Computed values

HSE06 on r2SCAN geometries run on interstitial Ir in amorphous Zn2SiO4, charge 0, mean over cells (remark: not checked against measurements; a learned potential made the glass; charge or spin leaves the guest in some cells; an electronic state is unsure) finished: migration barrier over 10 Å from the lowest-energy site = 2.51 eV
r2SCAN+rVV10 on r2SCAN geometries run on an extra Ir atom in amorphous MgAl2O4, charge +1, mean over cells (remark: not checked against measurements; a learned potential made the glass; a lower path may be missing) finished: migration barrier over 10 Å from the lowest-energy site = 2.77 eV
HSE06 on r2SCAN geometries run on extra Ni atom in OSG (SiCOH) with a methyl group on every Si, charge +1, mean over cells (remark: not checked against measurements; the glass is a bond-switching model) finished: migration barrier over 10 Å from the lowest-energy site = 1.00 eV
DD-PBE0 on r2SCAN geometries run on extra W atom in OSG (SiCOH) with a methyl group on every Si, charge +1, mean over cells (remark: not checked against measurements; the glass is a bond-switching model; a saddle is unconfirmed; a lower path may be missing) finished: migration barrier over 10 Å from the lowest-energy site = 5.47 eV
r2SCAN+rVV10 on r2SCAN geometries run on interstitial Ni in amorphous SrTiO3, charge 0, mean over cells (remark: not checked against measurements; a learned potential made the glass) finished: migration barrier over 10 Å from the lowest-energy site = 1.81 eV
DD-PBE0 on r2SCAN geometries run on interstitial W in amorphous Si3N4, charge +1, mean over cells (remark: not checked against measurements; a learned potential made the glass; charge or spin leaves the guest in some cells; an electronic state is unsure; a saddle is unconfirmed; the guest binds to a flaw of the glass in some cells; the glass settles at the lowest site, which raises the barrier) finished: migration barrier over 10 Å from the lowest-energy site = 5.01 eV
DD-PBE0 on r2SCAN geometries run on interstitial Na in amorphous GeS2, charge +1, mean over cells (remark: not checked against measurements; a learned potential made the glass; the guest binds to a flaw of the glass in some cells) finished: migration barrier over 10 Å from the lowest-energy site = 0.38 eV
PBEsol on r2SCAN geometries run on interstitial Zn in amorphous La2Si2O7, charge +2, mean over cells (remark: not checked against measurements; a learned potential made the glass; a lower path may be missing) finished: migration barrier over 10 Å from the lowest-energy site = 2.34 eV
r2SCAN+rVV10 on r2SCAN geometries run on an extra Ir atom in amorphous LaAlO3, charge +1, mean over cells (remark: not checked against measurements; a learned potential made the glass; an electronic state is unsure; a saddle is unconfirmed) finished: migration barrier over 10 Å from the lowest-energy site = 3.22 eV
r2SCAN run on interstitial Ga in amorphous WO3, charge +3, mean over cells (remark: not checked against measurements; a learned potential made the glass; a saddle is unconfirmed; a lower path may be missing) finished: migration barrier over 10 Å from the lowest-energy site = 2.54 eV
r2SCAN run on additional Co atom in organosilicate glass (SiCOH) containing one CH3 group for every three Si, charge 0, mean over cells (remark: not checked against measurements; the glass is a bond-switching model; an electronic state is unsure) finished: migration barrier over 10 Å from the lowest-energy site = 1.38 eV
r2SCAN run on interstitial In in amorphous La2Si2O7, charge +1, mean over cells (remark: not checked against measurements; a learned potential made the glass; a lower path may be missing) finished: migration barrier over 10 Å from the lowest-energy site = 2.59 eV
DD-PBE0 on r2SCAN geometries run on interstitial Co in phosphosilicate glass, one P to every eight Si, charge +1, mean over cells (remark: not checked against measurements; the glass is a bond-switching model) finished: migration barrier over 10 Å from the lowest-energy site = 1.13 eV
r2SCAN run on an extra Na atom in amorphous HfSiO4, charge +1, mean over cells (remark: not checked against measurements; a learned potential made the glass; a lower path may be missing) finished: migration barrier over 10 Å from the lowest-energy site = 1.55 eV
r2SCAN run on interstitial Sn in amorphous HfO2, charge +2, mean over cells (remark: not checked against measurements; a learned potential made the glass; a lower path may be missing; the glass settles at the lowest site, which raises the barrier) finished: migration barrier over 10 Å from the lowest-energy site = 4.10 eV
DD-PBE0 on r2SCAN geometries run on interstitial Mg in amorphous Nb2O5, charge +2, mean over cells (remark: not checked against measurements; a learned potential made the glass) finished: migration barrier over 10 Å from the lowest-energy site = 1.53 eV